Formula & Space group & Case & Functional & Remark & Result \\
\hline
interstitial nitrogen just below the Ni/Si-terminated (111) surface of NiSi & - & axes b < a < c, the most weakly bound atom of an adsorbed layer of 10.4 N atoms/nm² (8 per cell), with the others left on the surface, most stable site up to 2.15 Å deep & rev-vdW-DF2 & a whole plane shifted sideways, so it may depend on the slab's size; metastable, as a structure with a displaced host atom lies lower & N local vibrational mode (LVM) frequency, lowest of three, host frozen 340 1/cm; middle of the three vibrational frequencies of N (host atoms fixed) 556 1/cm; highest of the three N normal-mode frequencies in a rigid host 742 1/cm \\
fcc-Rh(111)/bcc-Mo(110)/fcc-Rh(111) double interface enclosing 2 atomic planes of Mo & - & bottom-up layer order, 6:5:6 surface meshes in the common cell, largest strain 3%, in-plane misorientation of close-packed rows 19° between layers 1 and 2 and 19° between layers 2 and 3, twinned electrodes & r2SCAN meta-GGA & an idealized interface & interlayer separation d (lower Rh/Mo) 2.25 angstrom; shortest Rh–Mo distance across the interface between the lower Rh and the Mo layer 2.41 angstrom \\
amorphous SiO2 with 1.4 free OH per nm² & - & etch step (*O)3Si(OH) + HCl(g) → (*O)2SiCl(OH) + *OH (HCl breaking the Si-O back bond), at the Si that starts bonded to O at 1.62, O at 1.64, O at 1.64 and O at 1.66 Å, whose 1.66 Å bond breaks, 1.45 nm² cell & HSE06-D3(BJ)//r2SCAN+rVV10 & one patch of a glass that a learned potential made; one site of one small amorphous model; other bonds change too; the surface is metastable, as it has a lower form & calculated E_gap (thin slab, incl. surface states, TS) 6.03 eV; calculated electronic gap of the thin slab model with surface-bound products, counting surface states 7.02 eV \\
amorphous InGaZnO4 quenched at 3 K/ps & - & O atom (bonded to 2 In and 1 Zn; 3.14 Å from the defect) at an O vacancy holding one H (charge +1; as H on metal; the missing O was bonded to 2 Ga and 2 Zn; nearest metals Zn at 1.6 Å, Zn at 2.2 Å, Ga at 2.3 Å, Ga at 2.6 Å and Ga at 3.5 Å) & HSE06 on r2SCAN geometries & such values missed their lab check; a learned potential made the glass & oxygen-17 quadrupolar coupling C_Q 5.35 MHz \\
Au & Fm-3m & Ru on a lattice site & r2SCAN + defect scattering theory & it's magnetic in only some functionals & residual resistivity per atomic percent in the dilute limit 5.88 μΩ cm per at.% \\
monoclinic ZrO2 & - & H at an interstitial site paired with Mg substituting for Zr, most stable configuration of each charge state & HSE06 hybrid DFT & the pair may not be bound; not checked against measurements & charge-state transition level (−/3−) referenced to the VBM 4.61 eV; linear pressure coefficient of ε(-1/-3) − E_VBM 13 meV/GPa; rate of change with pressure of EC − ET for the (-1/-3) level -16 meV/GPa \\
the gas-phase reaction Si(CH3)3(NHSi(CH3)3) + cyclo[OSiH2OSiH2OSiH2OSiH2] → Si(CH3)3(NHSiH2OSiH2OSiH2OSiH2OSi(CH3)3) & - & second reactant: a molecular model of a siloxane ring of four Si; surface modeled: silica & ωB97M-V//ωB97X-D3(BJ) & not checked against measurements & enthalpy change of the reaction at 298 K -40.3 kJ mol⁻¹; reaction Gibbs energy ΔrG at 100 °C and 1 bar 25.2 kJ mol⁻¹; reaction Gibbs energy ΔrG at 200 °C and 1 bar 44.5 kJ mol⁻¹; reaction Gibbs energy ΔrG at 300 °C and 1 bar 63.8 kJ mol⁻¹; reaction Gibbs energy ΔrG at 400 °C and 1 bar 83.2 kJ mol⁻¹ \\
vacancy of Se in free-standing monolayer WSe2 (2H) under 2% biaxial compression & - & - & rev-vdW-DF2 & such values missed their lab check & charge-state transition level (0/−) referenced to the VBM 1.53 eV; charge-state transition level (0/−) under the CBM 0.02 eV; vacuum-referenced (0/-1) charge transition level -3.71 eV \\
rupture of the Si–O bond of Si(OSiH3)F2-OSiH3 (a molecular model of SiO2) on water attack assisted by 1,2-diaminoethane in aqueous medium & - & 3 extra explicit H2O, [etchant] = 1 M, associative pathway & B3LYP-D4/C-PCM & this method missed its lab check & G(top) − G(bottom) at 25 °C for the two points that set the ωB97M-V barrier 38.7 kJ mol⁻¹ \\
[Cu(CH4N2S)(H2O)5]²⁺ complex in water & - & octahedral, doublet, ligand bound by 1 S; ligand, in any protonation state: thiourea & B3LYP-D4/C-PCM with 12 explicit outer waters & - & avg. d(Cu–S_ligand) 2.368 angstrom; mean copper–oxygen distance for inner-sphere water ligands 2.206 angstrom; number of H-bonds donated to outer-shell waters 9; number of hydrogen bonds donated to the solute by outer-shell water molecules 2 \\
Al(C2H5)I adsorbate on Al3Ta(110), Al-terminated & - & - & rev-vdW-DF2 & - & net Bader charge of the adsorbate -0.28 e; work function change upon adsorption at one adsorbate per 1.4 nm² 0.08 eV; highest unscaled harmonic adsorbate frequency ω_max 2981 1/cm \\
Ta & Im-3m & relaxed (112)[-1-11] shear, constant hydrostatic P = 8 GPa, stress and strain measured from the pressurized state & r2SCAN meta-GGA & past the first instability in r2SCAN & τ_true(γ = 17.5%) 7.00 GPa; τ_true(γ = 19.5%) 7.06 GPa; τ_true(γ = 21%) 7.04 GPa; τ_true(γ = 22.8%) 6.86 GPa; τ_true(γ = 24.5%) 6.33 GPa \\